GeTe (Pnma), (001) surface, 8.5 Å film
functional: DFT-LDA
VBM depth below vacuum: 4.78 eV

rock-salt strontium selenide(110) (Fm3̄m, no. 225), 15.4 Å thick layer
functional: HSE06@PBE
VBM depth below vacuum: 4.71 eV

palladium thiophosphate (Pd₃P₂S₈) (P3̄m1, no. 164), two-dimensional crystal, layer count 3
functional: HSE06@PBE
VBM depth below vacuum: 7.14 eV

O5 S3 W4 (Cm, no. 8), two-dimensional crystal, 1L
functional: PBE+D3(BJ)
remark: doubtful
VBM depth below vacuum: 5.26 eV

As1 Ga3 P2(010) (Imm2, no. 44), 11.7 Å thick layer
functional: DFT-LDA
VBM depth below vacuum: 5.32 eV

zinc-blende gallium arsenide(110), 4.0 Å thick layer
functional: GGA-PBEsol
VBM depth below vacuum: 5.26 eV
experiment: ionisation energy 5.56 eV (single crystal, (110) face, cleaved surface, photoelectric yield)

A-type scandium oxide(101̄1), 10.3 Å thick layer
functional: GGA-PBEsol
VBM depth below vacuum: 2.67 eV

Sb2 Sn1 Te4 (R3̄m, no. 166), two-dimensional crystal, 1L
functional: optB88-vdW
VBM depth below vacuum: 5.23 eV